Compound & Space group & System & Functional & Remark & Result \\
\hline
InAl3P2As2 & P-4m2 & Si substituting for Al (next to 2 As and 2 P), 1 in 12 & r²SCAN & - & a 4.023 Å; c 11.26 Å; average nearest-neighbor distance at the 4-coordinate dopant site 2.361 Å; atomic volume change ΔΩ/Ω$_{0}$ -0.560 % \\
orthorhombic AsBa$_{4}$Se$_{2}$ & Cmcm, No. 63 & Al incorporated on the As sublattice, 16.7% Al & r²SCAN & - & a 4.674 Å; unit cell dimension b 15.29 Å; c 15.59 Å; average nearest-neighbor distance at the 6-coordinate dopant site 3.529 Å; atomic volume change ΔΩ/Ω$_{0}$ 1.263 % \\
cuprite Cu$_{2}$O & - & Be incorporated on the Cu sublattice, 6.25% Be & r²SCAN & - & a 4.213 Å; average nearest-neighbor distance at the 2-coordinate dopant site 1.521 Å; atomic volume change ΔΩ/Ω$_{0}$ -2.410 % \\
GeC & Cmc21 & - & r²SCAN & - & a 3.230 Å; unit cell dimension b 5.592 Å; c 15.86 Å; crystal density 5.888 g/cm3; mean nearest-neighbour distance 1.978 Å; mean nearest-neighbour (NN) distance of germanium for a coordination number of 4 1.979 Å \\
rhombohedral Ba$_{2}$LaO$_{6}$Ru & R-3, No. 148 & - & HSE06 & not the ground state & a 6.061 Å; c 14.64 Å \\
CaGeO$_{3}$ perovskite & Pnma, No. 62 & Br incorporated on the O sublattice (5-fold site), 1 in 24 & r²SCAN & - & a 5.457 Å; unit cell dimension b 7.488 Å; c 5.415 Å; average nearest-neighbor distance at the 2-coordinate dopant site 2.346 Å; atomic volume change ΔΩ/Ω$_{0}$ 6.719 % \\
trigonal Na$_{3}$P$_{2}$SbSr$_{3}$ & P31m, No. 157 & C incorporated on the P sublattice, 1 in 6 & r²SCAN & - & a 7.766 Å; c 4.670 Å; average nearest-neighbor distance at the 9-coordinate dopant site 3.163 Å; atomic volume change ΔΩ/Ω$_{0}$ -0.835 % \\
tetragonal As$_{2}$CdLi$_{2}$Zn & P-4m2, No. 115 & - & PBEsol & - & a 4.285 Å; c 6.067 Å; crystal density 5.090 g/cm3; mean nearest-neighbour distance 2.606 Å; mean nearest-neighbour (NN) distance of zinc for a coordination number of 4 2.565 Å \\
hexagonal Mo$_{3}$Te$_{8}$V & P-6m2, No. 187 & Sb incorporated on the Te sublattice (site 3 of 4), 1 in 24 & r2SCAN+rVV10 & - & a 3.563 Å; c 27.89 Å; average nearest-neighbor distance at the 3-coordinate dopant site 2.730 Å; atomic volume change ΔΩ/Ω$_{0}$ -0.911 % \\
Ca2VN3 & Cmc21 & Mo substituting for V, 1 in 6 & HSE06 & - & a 11.01 Å; unit cell dimension b 6.410 Å; c 5.150 Å; average nearest-neighbor distance at the 4-coordinate dopant site 1.891 Å; atomic volume change ΔΩ/Ω$_{0}$ 1.085 % \\
Cu8Al3 & C2/m & Pb substituting for Al (next to 1 Al and 11 Cu), 16.7% Pb & r²SCAN & - & a 8.328 Å; unit cell dimension b 3.637 Å; c 9.522 Å; average nearest-neighbor distance at the 12-coordinate dopant site 2.733 Å; atomic volume change ΔΩ/Ω$_{0}$ 4.652 % \\
tetragonal AuCuNi$_{2}$ & P4mm, No. 99 & - & r²SCAN & - & a 2.744 Å; c 6.679 Å \\